Relaxed structures from a DFT study of Si on C's site near the interface of nitrided SiO2 on 4H-SiC(11-20)

They can include metastable forms and reference structures, such as a clean host or a free molecule. Learned potentials proposed many of the starting structures, and made any amorphous part.

A periodic cell (C67H4N12O60Si108, charge +4), relaxed in r2SCAN:
251
Lattice="10.6618 0 0 0 10.0772 0 0.2082 1.0451 27.3764" pbc="T T T"
Si 2.615 0.173 0.522
C 2.711 2.132 0.518
Si 0.932 2.878 0.576
Si 4.583 5.306 0.649
Si 9.932 5.399 0.607
Si 6.191 7.832 0.65
Si 8.014 0.4 0.668
Si 6.257 2.839 0.73
Si 0.917 7.854 0.709
C 6.292 9.698 0.664
N 0.849 4.645 0.817
N 0.992 9.611 0.822
N 7.837 2.15 0.886
N 6.186 4.605 0.864
N 4.614 7.033 0.88
N 9.998 7.141 0.874
Si 0.058 0.247 2.119
C 0.027 2.134 2.1
Si 3.57 2.714 2.143
Si 8.896 2.772 2.133
C 8.916 4.664 2.085
Si 1.782 5.299 2.137
Si 7.174 5.31 2.099
C 7.191 7.181 2.12
Si 3.616 7.784 2.133
Si 8.972 7.814 2.135
C 3.608 9.662 2.08
C 8.948 9.708 2.13
Si 5.37 0.26 2.155
C 5.338 2.147 2.217
C 3.553 4.632 2.158
C 1.854 7.168 2.191
Si 4.616 5.415 3.451
Si 2.695 0.168 3.645
Si 8.077 0.256 3.703
C 2.661 2.048 3.658
C 8.062 2.161 3.731
Si 0.895 2.733 3.686
Si 6.263 2.742 3.727
C 0.877 4.644 3.686
C 6.282 4.655 3.748
Si 9.756 5.296 3.671
C 4.518 7.233 3.714
C 9.807 7.187 3.725
Si 0.923 7.823 3.699
Si 6.324 7.827 3.7
C 0.913 9.69 3.712
C 6.291 9.696 3.698
Si 3.588 2.427 5.231
Si 1.528 5.402 5.231
Si 0.056 0.242 5.265
C 0.048 2.142 5.263
C 5.427 2.081 5.28
Si 8.93 2.766 5.276
Si 3.607 4.592 5.315
C 8.935 4.662 5.259
Si 7.166 5.313 5.284
C 1.794 7.228 5.27
C 7.167 7.196 5.266
Si 3.621 7.8 5.287
Si 8.949 7.818 5.269
C 3.611 9.685 5.253
C 8.943 9.702 5.265
Si 5.43 10.275 5.259
Si 8.073 0.259 6.817
C 8.06 2.153 6.829
Si 0.932 2.745 6.811
Si 6.277 2.756 6.831
C 0.938 4.649 6.839
Si 9.788 5.301 6.823
C 9.827 7.184 6.819
Si 0.933 7.828 6.845
Si 6.316 7.841 6.826
C 0.934 9.696 6.828
C 6.298 9.704 6.82
Si 2.712 10.28 6.841
C 2.703 2.088 6.854
C 6.34 4.658 6.855
C 4.531 7.252 6.87
Si 4.648 5.415 7.058
C 10.724 2.148 8.367
C 5.392 2.15 8.36
Si 3.618 2.756 8.381
Si 8.942 2.763 8.383
C 3.613 4.657 8.421
C 8.97 4.652 8.381
Si 1.833 5.312 8.387
Si 7.206 5.303 8.406
C 1.848 7.197 8.359
C 7.184 7.188 8.36
Si 3.623 7.841 8.407
Si 8.96 7.821 8.376
C 3.618 9.708 8.385
C 8.951 9.703 8.362
Si 0.064 10.333 8.39
Si 5.401 10.333 8.362
C 8.055 2.15 9.921
C 2.723 2.154 9.927
Si 0.94 2.772 9.924
Si 6.276 2.774 9.912
C 0.954 4.661 9.913
C 6.293 4.665 9.915
Si 9.839 5.295 9.935
C 4.521 7.192 9.93
C 9.85 7.187 9.9
Si 0.966 7.819 9.92
Si 6.303 7.824 9.911
C 0.953 9.703 9.935
C 6.287 9.705 9.889
Si 2.731 10.338 9.938
Si 8.068 10.335 9.918
Si 4.521 5.307 9.973
C 5.393 2.163 11.433
C 1.859 7.19 11.432
C 7.19 7.195 11.431
Si 5.412 10.34 11.437
C 10.717 2.147 11.456
Si 3.601 2.774 11.491
Si 8.928 2.76 11.489
C 3.624 4.666 11.469
C 8.941 4.655 11.465
Si 1.836 5.29 11.468
Si 7.165 5.304 11.477
Si 3.643 7.822 11.488
Si 8.979 7.82 11.456
C 3.619 9.714 11.476
C 8.952 9.707 11.45
Si 10.732 10.329 11.505
Si 0.898 2.737 13.046
Si 6.26 2.785 13.008
C 0.944 4.642 13
C 6.278 4.675 13.031
Si 4.5 5.317 13.049
Si 9.846 5.298 13.002
C 4.562 7.192 13.036
C 9.899 7.185 12.973
Si 1.006 7.814 13.011
Si 6.333 7.818 13.009
C 6.303 9.707 12.962
Si 8.079 10.318 13.039
Si 2.719 10.356 13.041
C 8.032 2.141 13.057
C 2.678 2.162 13.054
C 0.957 9.697 13.092
N 2.031 7.124 14.249
N 10.581 2.019 14.339
N 5.232 2.153 14.265
N 3.49 4.636 14.319
N 7.34 7.148 14.286
N 9.03 9.589 14.348
Si 5.367 10.468 14.412
Si 3.654 2.877 14.518
Si 1.883 5.395 14.458
Si 7.249 5.388 14.511
Si 3.604 7.842 14.527
Si 8.945 7.831 14.487
C 3.662 9.707 14.509
Si 8.999 2.781 14.581
C 9.006 4.681 14.57
Si 10.621 10.346 14.61
H 3.166 10.057 15.427
O 6.393 10.115 15.582
H 8.408 2.263 15.829
O 6.442 4.928 15.814
O 0.92 5.169 15.752
O 9.662 7.12 15.768
O 4.209 7.304 15.911
O 3.144 2.518 16.015
Si 9.981 5.507 15.973
O 0.463 9.874 16.083
O 4.153 4.67 17.114
Si 6.415 10.013 17.184
Si 5.734 5.039 17.264
O 9.512 5.038 17.427
Si 3.331 3.318 17.456
Si 4.648 7.59 17.457
O 5.14 9.119 17.594
O 7.794 9.327 17.584
Si 0.541 9.963 17.741
O 6.406 1.418 17.759
O 5.85 6.559 17.776
O 0.371 1.445 18.077
O 1.881 3.575 18.075
O 6.412 3.986 18.26
O 1.973 9.441 18.262
O 3.413 7.325 18.448
O 4.222 2.501 18.532
O 10.091 9.121 18.569
Si 5.835 2.552 18.738
Si 0.922 2.643 19
Si 9.853 5 19.023
Si 8.537 9.259 19.021
O 0.412 6.029 19.313
Si 2.744 8.498 19.345
O 10.302 3.51 19.447
O 7.885 7.996 19.779
O 8.593 5.463 19.928
O 8.271 10.567 19.943
O 3.963 9.286 20.046
O 1.806 2.099 20.229
O 6.316 2.302 20.236
O 1.773 7.904 20.491
Si 0.651 6.779 20.738
Si 8.42 6.849 20.774
Si 7.214 1.171 20.973
O 9.888 7.383 21.237
Si 4.564 9.761 21.463
O 6.151 10.115 21.462
Si 2.342 1.795 21.704
O 3.742 1.019 21.823
O 1.042 5.696 21.886
O 7.444 6.623 22.035
O 8.062 1.923 22.136
O 1.164 0.936 22.431
O 4.278 8.571 22.527
O 2.611 3.144 22.571
O 9.681 4.094 22.629
O 6.996 4.193 22.925
Si 8.325 3.259 23.017
Si 0.182 5.131 23.136
Si 6.818 5.767 23.265
O 5.285 6.279 23.553
Si 4.93 7.857 23.806
O 10.181 6.34 23.96
O 6.378 8.522 24.036
Si 1.008 10.814 24.018
Si 2.291 3.357 24.132
O 1.196 4.518 24.238
O 10.125 10.686 24.416
O 1.885 9.552 24.495
O 8.583 2.783 24.564
O 7.66 5.966 24.657
O 1.645 2.022 24.788
O 3.594 3.702 25.032
O 8.883 8.242 25.037
O 7.551 10.512 25.047
Si 9.073 6.639 25.057
O 4.016 8.194 25.132
Si 8.895 1.323 25.153
Si 7.428 8.918 25.153
Si 2.846 9.149 25.707
Si 4.028 3.97 26.537
O 9.493 6.109 26.554
O 6.901 8.369 26.599
O 3.386 10.47 26.584
H 0.381 3.606 26.735
O 9.19 1.32 26.758
O 5.58 3.471 26.8
O 4.077 5.609 26.783
O 1.901 8.354 26.78
H 5.967 11.085 27.143

A periodic cell (C67H4N12O60Si108, charge +2, net moment 2 μB), relaxed in r2SCAN:
251
Lattice="10.6618 0 0 0 10.0772 0 0.2082 1.0451 27.3764" pbc="T T T"
Si 2.629 0.181 0.543
C 2.723 2.139 0.524
Si 0.947 2.886 0.595
Si 9.955 5.398 0.628
Si 8.02 0.404 0.687
Si 6.267 2.85 0.742
Si 4.593 5.299 0.672
Si 6.202 7.829 0.665
Si 0.933 7.855 0.731
C 6.302 9.698 0.672
N 0.875 4.651 0.823
N 1.004 9.615 0.827
N 7.849 2.154 0.888
N 6.207 4.61 0.858
N 4.625 7.038 0.873
N 10.013 7.144 0.878
Si 0.069 0.248 2.133
C 0.038 2.136 2.106
Si 8.909 2.777 2.142
C 3.575 4.643 2.143
C 8.937 4.668 2.079
Si 7.189 5.298 2.121
C 7.206 7.179 2.121
Si 3.637 7.783 2.145
Si 8.98 7.812 2.144
C 3.618 9.665 2.083
C 8.96 9.709 2.135
Si 5.378 0.266 2.166
C 5.347 2.152 2.221
Si 3.581 2.729 2.158
Si 1.809 5.295 2.156
C 1.87 7.169 2.2
Si 4.627 5.402 3.498
Si 2.703 0.171 3.656
Si 8.081 0.259 3.712
C 2.668 2.051 3.662
C 8.069 2.162 3.732
Si 0.904 2.734 3.698
Si 6.272 2.755 3.734
C 0.893 4.644 3.699
C 6.327 4.664 3.719
Si 9.771 5.292 3.682
C 4.534 7.241 3.71
C 9.815 7.186 3.73
Si 0.932 7.817 3.713
Si 6.326 7.828 3.7
C 0.919 9.688 3.717
C 6.3 9.699 3.701
Si 0.058 0.24 5.273
C 0.049 2.138 5.265
C 5.423 2.08 5.277
Si 3.583 2.435 5.254
Si 8.933 2.764 5.279
Si 3.611 4.595 5.288
C 8.935 4.66 5.263
Si 7.168 5.307 5.278
Si 1.534 5.389 5.272
C 1.797 7.223 5.279
C 7.168 7.194 5.266
Si 3.623 7.794 5.281
Si 8.948 7.812 5.275
C 3.612 9.68 5.255
C 8.944 9.698 5.268
Si 5.428 10.275 5.262
C 8.054 2.148 6.827
Si 0.928 2.739 6.819
Si 6.272 2.748 6.83
C 6.321 4.653 6.843
Si 9.782 5.291 6.836
C 9.822 7.178 6.822
Si 0.927 7.821 6.846
Si 6.311 7.832 6.825
C 0.929 9.688 6.83
C 6.293 9.697 6.819
Si 2.706 10.273 6.846
Si 8.068 10.331 6.821
C 2.693 2.071 6.856
C 0.906 4.644 6.853
C 4.525 7.24 6.867
Si 4.634 5.408 7.071
C 5.383 2.143 8.358
C 10.713 2.14 8.366
Si 3.607 2.744 8.381
Si 8.935 2.756 8.383
C 3.598 4.648 8.415
C 8.946 4.646 8.381
Si 1.819 5.301 8.388
Si 7.193 5.296 8.407
C 1.838 7.188 8.358
C 7.175 7.18 8.359
Si 3.61 7.83 8.408
Si 8.95 7.812 8.375
C 3.611 9.696 8.382
C 8.944 9.696 8.363
Si 5.393 10.324 8.363
Si 10.718 10.325 8.391
C 2.713 2.145 9.925
C 8.043 2.142 9.918
Si 0.933 2.761 9.921
Si 6.268 2.765 9.91
C 0.94 4.652 9.911
C 6.275 4.658 9.913
Si 9.829 5.286 9.932
C 4.511 7.183 9.924
C 9.841 7.179 9.898
Si 0.954 7.807 9.915
Si 6.29 7.814 9.908
C 0.947 9.694 9.931
C 6.279 9.697 9.888
Si 2.72 10.327 9.937
Si 8.057 10.325 9.917
Si 4.508 5.296 9.97
C 10.706 2.138 11.45
C 5.383 2.155 11.431
C 1.85 7.183 11.426
C 7.179 7.19 11.427
Si 8.967 7.81 11.447
C 8.941 9.7 11.45
Si 5.4 10.331 11.433
Si 3.593 2.766 11.484
Si 8.921 2.752 11.482
C 8.926 4.648 11.459
C 3.613 4.659 11.467
Si 1.829 5.279 11.459
Si 7.157 5.296 11.469
Si 3.628 7.811 11.479
C 3.612 9.705 11.47
Si 10.718 10.317 11.497
Si 0.891 2.729 13.032
Si 6.254 2.778 12.999
C 0.93 4.633 12.991
C 6.268 4.669 13.029
Si 4.489 5.304 13.037
Si 9.843 5.292 12.985
C 4.553 7.183 13.029
C 9.888 7.179 12.969
Si 0.993 7.799 12.994
Si 6.32 7.808 12.997
C 6.293 9.701 12.961
Si 2.704 10.345 13.03
Si 8.07 10.307 13.03
C 8.021 2.134 13.05
C 2.667 2.152 13.052
C 0.95 9.686 13.085
N 2.015 7.114 14.247
N 10.573 2.011 14.332
N 5.225 2.148 14.263
N 3.489 4.631 14.324
N 7.325 7.145 14.284
Si 1.878 5.382 14.437
N 9.011 9.587 14.354
Si 5.351 10.462 14.394
Si 3.645 2.875 14.496
Si 7.242 5.387 14.492
Si 3.589 7.832 14.505
Si 8.935 7.827 14.46
C 3.651 9.696 14.5
Si 8.992 2.774 14.56
C 8.997 4.676 14.559
Si 10.6 10.335 14.584
H 3.144 10.05 15.409
O 6.364 10.118 15.585
O 0.914 5.161 15.743
H 8.405 2.269 15.818
O 6.448 4.927 15.814
O 9.646 7.116 15.758
Si 9.975 5.505 15.943
O 4.193 7.31 15.909
O 3.144 2.518 16.01
O 0.451 9.882 16.077
O 4.152 4.677 17.128
Si 5.734 5.044 17.249
Si 6.402 10.014 17.174
Si 3.332 3.319 17.436
O 9.52 5.045 17.418
Si 4.641 7.592 17.442
O 5.137 9.118 17.614
O 7.783 9.332 17.585
Si 0.533 9.967 17.72
O 6.408 1.413 17.773
O 5.844 6.562 17.774
O 0.37 1.445 18.092
O 1.888 3.575 18.078
O 6.409 3.993 18.259
O 1.963 9.444 18.26
O 4.219 2.502 18.524
O 3.416 7.331 18.455
O 10.086 9.131 18.568
Si 5.83 2.559 18.728
Si 0.928 2.649 18.999
Si 9.861 5.01 19.002
Si 8.533 9.27 19.012
O 0.421 6.038 19.308
Si 2.742 8.508 19.336
O 10.311 3.523 19.447
O 7.888 8.009 19.787
O 8.606 5.474 19.92
O 8.27 10.577 19.942
O 3.95 9.306 20.05
O 1.806 2.113 20.241
O 6.31 2.317 20.233
O 1.778 7.912 20.492
Si 0.657 6.785 20.731
Si 8.428 6.857 20.768
Si 7.212 1.187 20.965
O 9.896 7.391 21.234
Si 4.563 9.77 21.464
O 6.149 10.131 21.459
Si 2.343 1.807 21.714
O 3.743 1.028 21.835
O 1.046 5.703 21.883
O 7.457 6.627 22.032
O 8.062 1.94 22.127
O 1.168 0.946 22.442
O 4.292 8.575 22.524
O 2.619 3.152 22.582
O 9.691 4.102 22.63
O 7.007 4.206 22.93
Si 8.333 3.268 23.02
Si 0.19 5.143 23.138
Si 6.834 5.782 23.274
O 5.299 6.292 23.553
Si 4.941 7.871 23.814
O 10.187 6.353 23.955
O 6.391 8.53 24.035
Si 1.015 10.825 24.032
Si 2.304 3.37 24.147
O 1.208 4.535 24.236
O 10.131 10.697 24.42
O 1.899 9.567 24.501
O 8.592 2.788 24.561
O 7.681 5.977 24.66
O 1.644 2.039 24.792
O 3.606 3.708 25.041
O 8.892 8.254 25.03
O 7.558 10.522 25.025
Si 9.093 6.652 25.073
O 4.021 8.214 25.127
Si 8.9 1.33 25.164
Si 7.437 8.929 25.161
Si 2.855 9.165 25.726
Si 4.044 3.981 26.554
O 9.528 6.123 26.554
O 6.914 8.386 26.599
O 3.394 10.489 26.584
H 0.398 3.618 26.749
O 9.186 1.321 26.762
O 5.593 3.469 26.804
O 4.111 5.617 26.769
O 1.908 8.366 26.783
H 5.975 11.087 27.154

A periodic cell (C67H4N12O60Si108), relaxed in r2SCAN:
251
Lattice="10.6618 0 0 0 10.0772 0 0.2082 1.0451 27.3764" pbc="T T T"
C 2.722 2.129 0.521
Si 2.629 0.174 0.563
Si 0.947 2.88 0.604
Si 9.957 5.383 0.646
Si 8.011 0.392 0.707
Si 4.579 5.278 0.671
Si 6.194 7.811 0.68
C 6.299 9.683 0.679
Si 6.263 2.843 0.753
N 0.88 4.642 0.813
N 6.204 4.599 0.846
Si 0.933 7.84 0.754
N 1.002 9.603 0.827
N 7.848 2.141 0.886
N 4.617 7.03 0.855
N 10.009 7.134 0.877
Si 0.069 0.239 2.144
C 0.038 2.124 2.103
Si 8.911 2.772 2.146
C 3.576 4.637 2.101
C 8.931 4.659 2.064
Si 7.186 5.274 2.131
C 7.203 7.163 2.117
C 3.615 9.652 2.084
C 8.959 9.697 2.137
Si 5.374 0.256 2.179
C 5.346 2.141 2.224
Si 3.58 2.733 2.165
Si 1.811 5.274 2.171
C 1.869 7.155 2.207
Si 3.643 7.762 2.156
Si 8.973 7.796 2.154
Si 4.608 5.348 3.526
Si 2.703 0.168 3.667
Si 8.076 0.248 3.719
C 2.67 2.046 3.665
C 8.072 2.149 3.731
Si 0.908 2.74 3.701
Si 6.275 2.756 3.742
C 0.862 4.639 3.689
C 6.348 4.655 3.696
Si 9.772 5.273 3.68
C 4.532 7.223 3.704
C 9.806 7.175 3.73
Si 0.927 7.802 3.732
Si 6.311 7.806 3.7
C 0.916 9.679 3.717
C 6.3 9.683 3.703
Si 0.057 0.233 5.275
C 0.05 2.129 5.266
C 5.428 2.063 5.279
Si 3.596 2.464 5.258
Si 8.936 2.759 5.28
Si 3.599 4.613 5.277
C 8.927 4.648 5.265
Si 1.577 5.346 5.273
Si 7.157 5.284 5.278
C 1.785 7.219 5.281
C 7.159 7.178 5.267
Si 3.614 7.762 5.279
Si 8.937 7.793 5.278
C 3.611 9.665 5.255
C 8.942 9.684 5.271
Si 5.423 10.266 5.264
C 8.056 2.135 6.83
Si 0.932 2.745 6.818
Si 6.274 2.749 6.826
Si 9.784 5.271 6.845
C 9.813 7.166 6.826
Si 0.922 7.805 6.83
Si 6.293 7.807 6.827
C 0.926 9.678 6.834
C 6.291 9.68 6.822
Si 2.706 10.267 6.838
Si 8.062 10.319 6.819
C 2.695 2.062 6.855
C 0.872 4.639 6.862
C 6.335 4.645 6.864
C 4.519 7.222 6.866
Si 4.608 5.35 7.033
C 5.381 2.132 8.36
C 10.712 2.129 8.369
Si 3.603 2.747 8.377
Si 8.936 2.752 8.38
C 3.602 4.642 8.448
C 8.937 4.637 8.398
Si 1.822 5.278 8.372
Si 7.189 5.273 8.399
C 1.834 7.173 8.355
C 7.171 7.167 8.364
Si 3.612 7.807 8.393
Si 8.942 7.795 8.368
C 3.608 9.681 8.382
C 8.942 9.684 8.366
Si 5.388 10.313 8.355
Si 10.716 10.316 8.382
C 2.711 2.132 9.93
C 8.04 2.129 9.921
Si 0.932 2.751 9.914
Si 6.263 2.758 9.903
C 0.942 4.639 9.917
C 6.268 4.646 9.923
Si 9.83 5.269 9.922
C 4.506 7.169 9.928
C 9.839 7.166 9.9
Si 0.955 7.79 9.901
Si 6.284 7.794 9.9
C 0.946 9.68 9.931
C 6.275 9.683 9.889
Si 2.72 10.315 9.925
Si 8.053 10.313 9.908
Si 4.491 5.272 9.962
C 5.38 2.142 11.435
C 1.848 7.169 11.427
C 7.177 7.177 11.43
Si 8.964 7.794 11.437
Si 5.396 10.318 11.423
C 10.703 2.124 11.452
Si 8.918 2.741 11.474
Si 3.59 2.759 11.478
C 3.616 4.649 11.486
C 8.924 4.635 11.464
Si 1.833 5.261 11.451
Si 7.151 5.28 11.458
Si 3.628 7.795 11.469
C 3.609 9.692 11.471
C 8.938 9.686 11.451
Si 10.716 10.304 11.484
Si 0.888 2.716 13.024
Si 6.249 2.766 12.993
C 0.929 4.62 12.996
C 6.265 4.656 13.036
Si 4.479 5.284 13.033
Si 9.843 5.277 12.975
C 4.552 7.167 13.034
C 9.887 7.164 12.97
Si 0.994 7.782 12.985
Si 6.318 7.792 12.989
C 6.29 9.687 12.962
Si 2.703 10.332 13.021
Si 8.067 10.293 13.02
C 2.663 2.138 13.058
C 8.017 2.12 13.052
C 0.949 9.671 13.086
N 10.571 1.997 14.336
N 5.222 2.137 14.268
N 3.489 4.62 14.346
N 2.012 7.1 14.252
N 7.322 7.133 14.289
Si 1.879 5.365 14.431
Si 8.934 7.812 14.449
N 9.007 9.573 14.357
Si 5.345 10.451 14.382
Si 3.641 2.866 14.489
Si 7.24 5.373 14.482
Si 3.587 7.817 14.495
C 3.648 9.682 14.497
Si 8.988 2.759 14.55
C 8.995 4.662 14.56
Si 10.595 10.322 14.569
H 3.14 10.039 15.404
O 6.35 10.111 15.59
O 0.914 5.151 15.748
H 8.408 2.263 15.817
O 6.458 4.924 15.824
O 9.639 7.104 15.761
Si 9.974 5.493 15.93
O 4.183 7.311 15.92
O 3.151 2.506 16.018
O 0.442 9.879 16.08
O 4.154 4.675 17.149
Si 5.737 5.042 17.246
Si 6.398 10.011 17.171
Si 3.337 3.311 17.432
O 9.527 5.039 17.418
Si 4.641 7.589 17.442
O 5.143 9.112 17.634
O 7.782 9.334 17.588
Si 0.529 9.964 17.712
O 6.411 1.406 17.785
O 5.841 6.558 17.783
O 0.372 1.439 18.106
O 1.897 3.568 18.09
O 6.409 3.992 18.267
O 1.957 9.438 18.261
O 4.221 2.497 18.53
O 3.424 7.332 18.473
O 10.085 9.132 18.575
Si 5.83 2.557 18.729
Si 0.935 2.643 19.006
Si 9.87 5.009 18.996
Si 8.53 9.269 19.012
O 0.428 6.039 19.309
Si 2.741 8.511 19.339
O 10.322 3.526 19.455
O 7.887 8.006 19.786
O 8.616 5.474 19.919
O 8.268 10.572 19.95
O 3.937 9.324 20.056
O 6.311 2.318 20.236
O 1.808 2.104 20.251
O 1.778 7.912 20.496
Si 0.657 6.784 20.733
Si 8.43 6.855 20.768
Si 7.211 1.189 20.97
O 9.897 7.397 21.228
Si 4.559 9.771 21.474
O 6.144 10.135 21.46
Si 2.337 1.802 21.731
O 3.742 1.028 21.855
O 1.041 5.703 21.883
O 7.457 6.624 22.027
O 8.064 1.945 22.125
O 1.163 0.934 22.447
O 4.296 8.563 22.516
O 2.607 3.151 22.59
O 9.698 4.095 22.637
O 7.012 4.209 22.923
Si 8.336 3.268 23.03
Si 0.192 5.145 23.149
Si 6.837 5.784 23.28
O 5.299 6.29 23.544
Si 4.935 7.867 23.823
O 10.177 6.358 23.945
O 6.386 8.524 24.033
Si 1.004 10.82 24.045
Si 2.305 3.369 24.164
O 1.221 4.549 24.237
O 10.116 10.7 24.41
O 1.894 9.568 24.507
O 8.587 2.786 24.565
O 7.687 5.976 24.655
O 1.618 2.046 24.788
O 3.615 3.682 25.039
O 8.884 8.258 25.01
O 7.548 10.521 24.994
Si 9.097 6.658 25.086
O 4.004 8.215 25.115
Si 8.887 1.324 25.176
Si 7.428 8.93 25.169
Si 2.846 9.165 25.747
O 9.543 6.126 26.546
Si 4.05 3.971 26.565
O 6.913 8.39 26.596
O 3.387 10.492 26.579
O 4.139 5.608 26.724
O 9.168 1.298 26.762
O 5.597 3.447 26.804
H 0.403 3.61 26.753
O 1.894 8.361 26.783
H 5.967 11.08 27.167
